Compound, Space group, System, Method, Remark, Result
wurtzite BeO, "P6_3mc, #186", "Be-site Sb (Sb(Be)), chemical potentials referenced to the elemental phases", HSE, not converged with the cell's size; an unsure finite-size correction; not checked against measurements, ΔEf(q = -5) with the Fermi energy at the VBM 51.62 eV
4H-SiC, -, "C-site Nb (Nb(C)), Wyckoff 2a site with 4 Si neighbours, mean distance 1.89 Å, under the most favourable growth conditions, Δμ_Nb = -1.08 eV and Δμ_C = -0.33 eV relative to the elemental phases", r2SCAN with HSE06 band edges, not converged with the cell's size; not checked against measurements, ΔEf(q = +2) with the Fermi energy at the VBM 5.90 eV; ΔEf(q = +1) with the Fermi energy at the VBM 7.32 eV; ΔEf(q = -1) with the Fermi energy at the VBM 12.64 eV; formation energy with the Fermi level at midgap 8.89 eV
monoclinic ZrO2, "P2_1/c, #14", "B interstitial (B(i)), under the most favourable growth conditions for the dopant, Δμ_B = -0.18 eV relative to the elemental phase", r2SCAN with HSE06 band edges, a lower state may be missing; not checked against measurements, ΔEf(q = +3) with the Fermi energy at the VBM -8.27 eV; ΔEf(q = +1) with the Fermi energy at the VBM -0.65 eV; ΔEf(q = 0) with the Fermi energy at the VBM 4.05 eV; ΔEf(q = -1) with the Fermi energy at the VBM 8.69 eV; formation energy with the Fermi level at midgap -0.46 eV
As2Se3, "C2/m, #12", "Ru interstitial (Ru(i)), under the most favourable growth conditions for the dopant, Δμ_Ru = -1.42 eV relative to the elemental phase", r2SCAN+rVV10 with HSE06 band edges, a lower state may be missing; not checked against measurements, ΔEf(q = +2) with the Fermi energy at the VBM 1.12 eV; ΔEf(q = +1) with the Fermi energy at the VBM 1.83 eV; ΔEf(q = 0) with the Fermi energy at the VBM 2.16 eV; formation energy with the Fermi level at midgap 2.16 eV